Simulation summary

Compound, System, Functional, Remark, Shortest Si(adsorbate)–Si(surface) bond length [Å], Longest Si–H bond in the adsorbed species [Å], r(Si–I) within the adsorbate [Å]
SiH2I adsorbed on Si-terminated NiSi2(111) precovered with 8.7 Cl per nm², in-plane cell area 1.15 nm², rev-vdW-DF2, the surface itself rearranges; an adsorbed state may be short-lived, 2.45, 1.49, 2.48